DFT results

Ir(111)-(2×2) with 0.25 ML of O in fcc sites, surface Ir atom (bonded to 9 Ir, and to C of the adsorbate; 1.1 Å below the adsorbate-free surface's top heavy atom) beside intact adsorbed dicobalt hexacarbonyl tert-butylacetylene, θ = 0.98 nm⁻²; r2SCAN+rVV10 (remark: at best metastable, as a reacted form is lower); minimum bond distance r_min(Ir–Ir) 2.71 angstrom; largest bond length d(Ir–Ir) 2.79 angstrom; surface–adsorbate Ir–C bond length 2.01 angstrom